DFT results

Formula	Space group	lab value	Method	Theoretical energy band gap [eV]
AsClNbO5Rb	P4/nmm, #129	-	HSE06	4.81
Na2LaSiO4F	I4/mcm	-	r²SCAN	4.86
CoSb2-type P2Rh	-	optical gap 1.0 eV (300 K, direct, approximate)	HSE06	0.82
AlCl6Fr3	P21/m, #11	-	r2SCAN+rVV10	4.74
CdGeP2	P-4m2	CdGeP2 (chalcopyrite, I-42d): band gap 1.72 eV (298 K, direct)	HSE06	0.47
CaMgSn	F-43m, #216	-	r²SCAN	0.00
BaCs2Ge4	P3m1, #156	-	HSE06	0.94
LiTe2Y	R-3m, #166	-	HSE06	1.60
CaLi2Sn	P63mc, #186	-	HSE06	0.42
BiMn2NaO6	R3, #146	-	HSE06	2.40
AsBO3	R3, #146	-	r²SCAN	5.26
BiCl3	P21/c	-	HSE06 with spin-orbit coupling	3.37